compound, space group, system, functional, remark, result
Lu2Ti4O11, C2/c, Lu monovacancy (V_Lu), r²SCAN with HSE06 band edges, further charges may be stable, no-phonon line energy for electron trapping by the defect in charge state +1 3.16 eV; E_rel (e⁻ capture at q = +1) 1.80 eV; mean phonon energy Eph for capture of an electron by the +1 charge state 77 meV; classical CC-diagram barrier to nonradiative electron trapping by a defect of charge +1 0.26 eV; emission peak energy for radiative electron capture in charge state +1 1.36 eV; emission FWHM at room temperature for electron capture in charge state +1 0.92 eV
Rb4Mg3H10, Cmce, "H vacancy, site 8f at 0 0.24 0.36", r²SCAN with HSE06 band edges, -, "ZPL energy for hole capture by the 0 charge state 2.71 eV; relaxation energy for hole capture in charge state 0 0.92 eV; ⟨ħω⟩ (h⁺ capture, initial q = 0) 91 meV; classical nonradiative hole-trapping barrier (defect charge 0 before capture) 0.87 eV; PL band maximum ħω_max for radiative capture of a VBM hole in charge state 0 1.79 eV; photoluminescence linewidth at room temperature for recombination of a valence-band hole with the defect in charge state 0 0.70 eV"
wurtzite-derived Mg2PN3, -, Li at the Mg position (Li_Mg), r²SCAN with HSE06 band edges, further charges may be stable, no-phonon line energy for electron trapping by the defect in charge state 0 4.39 eV; E_rel (e⁻ capture at q = 0) 0.84 eV; mean phonon energy Eph for capture of an electron by the 0 charge state 79 meV; lower bound on the HR factor for electron capture at charge 0 10.6; classical CC-diagram barrier to nonradiative electron trapping by a defect of charge 0 3.75 eV; emission peak energy for radiative electron capture in charge state 0 3.55 eV
Cd2BeO3, Cmc21, "O monovacancy (V_O), on the 4a site, fractional coordinates 0, 0.41, 0.16", r²SCAN with HSE06 band edges, further charges may be stable, "ZPL energy for hole capture by the +1 charge state 1.79 eV; relaxation energy for hole capture in charge state +1 0.49 eV; ⟨ħω⟩ (h⁺ capture, initial q = +1) 44 meV; lower bound to the Huang-Rhys S factor for hole capture at a centre in charge state +1 11.2; classical nonradiative hole-trapping barrier (defect charge +1 before capture) 0.85 eV; PL band maximum ħω_max for radiative capture of a VBM hole in charge state +1 1.29 eV"